Simulation summary

* ZnInGaO4 in R3m, As on In's site, ordered model, charge +2, no free-carrier scattering, 1e20 defects/cm³: HSE06 (partly with r²SCAN force constants) + T-matrix and Boltzmann transport (remark: the same calculation in r2SCAN missed its lab check on dopants that give free carriers; the defect's scattering is probably a little low; the real, disordered material conducts heat much less well) ⟨τ_ph-def⁻¹⟩ at 0.5 THz (IFC perturbation only) 0.018 ns⁻¹, ⟨τ_ph-def⁻¹⟩ at 1 THz (IFC perturbation only) 0.25 ns⁻¹, ⟨τ_ph-def⁻¹⟩ at 1.5 THz (IFC perturbation only) 1.2 ns⁻¹, ⟨τ_ph-def⁻¹⟩ at 2 THz (IFC perturbation only) 4.5 ns⁻¹, ⟨τ_ph-def⁻¹⟩ at 3 THz (IFC perturbation only) 65 ns⁻¹, ⟨τ_ph-def⁻¹⟩ at 4 THz (IFC perturbation only) 82 ns⁻¹
* pair of neutral He and Ti atoms in vacuum, lowest electronic state found, spin-unrestricted: scalar-relativistic CCSD(T) (remark: unlike r2SCAN's) 2M_S at R = 2.4 Å 2
* cell of 16 MgO formula units in the NaCl structure with 1 Be substituting for Mg, (001) film at 0% biaxial strain, space group R3m, pseudocubic axes a ≤ b: PBEsol on r²SCAN+rVV10 geometries (remark: this method missed its lab check) ε_∞ along a 3.18, electronic dielectric constant ε_∞ along b 3.18, clamped-ion dielectric constant in the c direction 3.18
* perovskite SrTiO3 with 2 Er for Ti and 1 O vacancy in 4 formula units, lowest arrangement found, stress-free, space group Pm, pseudocubic axes a ≤ b ≤ c: r²SCAN+rVV10 (remark: this method missed its lab check; omits the quantum motion that keeps real SrTiO3 non-polar) soft-mode wavenumber along a 148 1/cm, frequency of the soft mode polarized along b 197 1/cm, soft phonon frequency for polarization along c 135 1/cm, proportion of the ionic dielectric response along a arising from the soft phonon 0.11, relative contribution of the soft mode to the lattice dielectric constant along b 0.18, soft-mode dielectric strength normalised to the sum over all polar phonons (E ∥ c) 0.13
* shorted thin-film capacitor of wurtzite-structured Al0.67Sc0.33N(0001) with Ti-terminated TiN(111) as top and bottom electrodes, 8 cation planes thick, ordered alloy with zigzag chains of the rarer cation, rock-salt TiN strained to fit the film, single domain, with 1/3 N added for each outermost cation at its top interface, at the top electrode: r²SCAN+rVV10 (remark: this method missed its lab check; the electrode is strained by up to 5.6%; an interface reacted; carriers spilled into the film in r2SCAN+rVV10, so barriers and fields reflect a pinned band edge, not the interface; includes any change in the interface's bonding) n-type Schottky barrier for P away from the electrode relative to P toward it -2.02 eV, ferroelectric modulation of the electron barrier height after scaling to a thick film (polarisation away from minus towards the electrode) -1.81 eV, effective interfacial screening length -0.075 Å
* one Ta atom on free-standing monolayer 1H-WS2 with a vacancy of one W and all its six S neighbours: rev-vdW-DF2 on r²SCAN+rVV10 geometries (remark: the same calculation in r2SCAN+rVV10 missed its lab check; includes a lasting relaxation of the sheet; the empty opening is metastable) adsorption energy at the most stable site, relative to the isolated atom (positive = bound) 10.00 eV, E_TS − E_free atom for penetration through the sheet -9.65 eV, ΔE at the most stable site, relative to an adatom on the defect-free sheet -7.76 eV, transition-state energy of through-layer migration, adatom on the pristine layer as reference -7.41 eV
* atomic O adsorbed on β-Si3N4(0001) with 6.0 F and 6.0 NH per nm², coverage 0.67 per nm²: r²SCAN+rVV10 (remark: a bond of the surface opens) E_def(surface) 3.05 eV, adsorbate-surface interaction energy E_int at the adsorbed geometry -5.49 eV, nonlocal dispersion component of E_ads -0.11 eV, adsorption-induced change in zero-point energy 0.11 eV, maximum adsorbate vibrational wavenumber (harmonic approximation) 1089 1/cm
* protonolysis reaction Zn(C2H5)2 + CH3CH(CH3)OH → Zn(CH3CH(CH3)O)(C2H5) + C2H6 in the gas phase: ωB97M-V//ωB97X-D3(BJ) heat of reaction ΔH at 298 K -77.0 kJ mol⁻¹, reaction Gibbs free energy (T = 100 °C, p = 1 bar) -69.3 kJ mol⁻¹, reaction Gibbs free energy (T = 200 °C, p = 1 bar) -66.5 kJ mol⁻¹, reaction Gibbs free energy (T = 300 °C, p = 1 bar) -63.6 kJ mol⁻¹, reaction Gibbs free energy (T = 400 °C, p = 1 bar) -60.5 kJ mol⁻¹
* NH2NH adsorbed on Mo(110) precovered with 1.7 (Cp) per nm², 1.75 nm² cell: rev-vdW-DF2 Bader net charge Q_ads -0.53 e, Δφ on adsorption -0.31 eV, wavenumber of the stiffest harmonic adsorbate mode 3330 1/cm
* monoclinic P21/c HfO2, stress-free: HSE06 calculated band gap 5.7 eV
* 5-atom Co cluster on the bare TiN(100) surface, lowest form found, unreacted with the surface: r²SCAN+rVV10 (remark: this method missed its lab check; the reference is hcp Co, though this method puts fcc lower) E/atom above the bulk metal 1.39 eV
* aqueous species Ni(CH4N2O)(H2O)5²⁺, octahedral, triplet, ligand bound by 1 carbonyl O; ligand, in any protonation state: urea: B3LYP-D4/C-PCM with no outer waters harmonic frequency of the highest-energy normal mode 3824 1/cm